DFT results

r²SCAN+rVV10 predicts that Fe substituting for Ni in L12 MnNi3 [Pm-3m] (1 in 24) has a DOS near EF (about ±0.4 eV) of 0.629 states/eV per atom, a spin polarization around the Fermi energy of -26.91 %, a total magnetic moment per cell of 46.93 μ_B and a largest local magnetic moment (spin contribution) of 3.625 μ_B.
r²SCAN predicts that an Ag_Pd center (site 2 of 3) in Pd4ScLa2Sb3 [P-4m2] (25% Ag doping) has a DOS near EF (about ±0.4 eV) of 0.426 states/eV per atom.
r²SCAN+D3(BJ)-ATM+SOC predicts that Bi substituting for Ca in CaCuO2 [P4/mmm] (1 in 8) has a DOS near EF (about ±0.4 eV) of 0.161 states/eV per atom.
r²SCAN predicts that a neutral Ag_Si center in Ag2SrSi2 [I4/mmm] (25-atom simulation cell) has a DOS near EF (about ±0.4 eV) of 0.305 states/eV per atom.
r²SCAN gives a vanadium dopant on a tantalum site (site 2 of 3) in Nb2Ta5C7 [R-3m] (20% V doping) a DOS near EF (about ±0.4 eV) of 0.350 states/eV per atom.
r²SCAN gives a neutral V_Co center (site 4 of 7) in Ni3Co13 [Amm2] (32-atom simulation cell) a DOS near EF (about ±0.4 eV) of 0.800 states/eV per atom, a spin polarization around the Fermi energy of -67.43 %, a total magnetic moment per cell of 49.43 μ_B and a largest local magnetic moment (spin contribution) of 1.957 μ_B.
HSE predicts that an Ag_Al center in AlPt3 [P4/mbm] (substitution level 1/8) has a DOS near EF (about ±0.4 eV) of 0.464 states/eV per atom.
r²SCAN gives Tl2Li5 [R-3m] a DOS near EF (about ±0.4 eV) of 0.334 states/eV per atom.
r²SCAN predicts that Y8Ni [P-62m] has a DOS near EF (about ±0.4 eV) of 1.233 states/eV per atom.
HSE gives Fe substituting for Rh in MgRhPtAl [F-43m] (1 in 8) (remark: doubtful) a DOS near EF (about ±0.4 eV) of 0.217 states/eV per atom.
HSE gives PtRu6 [P-3m1] a DOS near EF (about ±0.4 eV) of 0.680 states/eV per atom, a Hill shear modulus of 167.1 GPa, a polycrystalline Young's modulus (Hill) of 431.9 GPa, a c11 of 596.7 GPa, a c12 of 224.0 GPa and a c13 of 215.3 GPa.
r²SCAN gives Al4RhRu3 [I4/mmm] a DOS near EF (about ±0.4 eV) of 0.575 states/eV per atom.
r²SCAN gives a neutral Ag vacancy (next to 12 Ag) in Ag7Cu [Cmmm] (32-atom cell) (remark: doubtful) a DOS near EF (about ±0.4 eV) of 0.248 states/eV per atom.
LDA predicts that a Sb_Rh center in RhNb3 [Pm-3n] (substitution level 1/8) has a DOS near EF (about ±0.4 eV) of 0.916 states/eV per atom.
r²SCAN predicts that a neutral C_i center in Pt3RhCa2 [R-3m] (24-atom simulation cell) has a DOS near EF (about ±0.4 eV) of 0.506 states/eV per atom.
GGA-PBEsol gives Ti substituting for Ca (next to 12 Al and 4 Ca) in Ca3YAl8 [P3m1] (1 in 9) a DOS near EF (about ±0.4 eV) of 0.549 states/eV per atom.